| crystal | symmetry | case | method | remark | substitution energy E_sub [eV] |
|---|---|---|---|---|---|
| Sc8Ge3BiTe4 | R-3m, No. 166 | Al(Ge), 1 in every 6 substituted | HSE06 | - | 2.13 |
| hexagonal WSi2 | P6222 | Cr substituting for W, 1 in 9 | SevenNet-0 (machine-learned potential) | - | -0.04 |
| Ba2GeTe2F2 | P-4m2, No. 115 | As(Te), 1 in every 8 substituted | PET-MAD-S 1.6 (machine-learned potential) | - | 1.18 |
| Pt4SSe5Te2 | P3m1, No. 156 | Cl(Se) (site 1 of 5), 1 in every 15 substituted | HSE06 | doubtful: it includes the strain energy of another functional's geometry | 0.72 |
| In3Te4 | R-3m, No. 166 | Ge(In) (site 1 of 2), 1 in every 12 substituted | optB88-vdW | doubtful: it includes the strain energy of another functional's geometry | 0.68 |
| PtLa4 | I4/m, No. 87 | Ag(Pt), 1 in every 5 substituted | r2SCAN | - | 1.80 |
| cubic FeBaO3 | Pm-3m, No. 221 | Ni(Fe), 1 in every 7 substituted | PBEsol | - | 1.99 |
| Ag3Yb5 | Fmmm, No. 69 | Ca(Yb) (9-fold site), 1 in every 20 substituted | PBEsol | doubtful | 0.04 |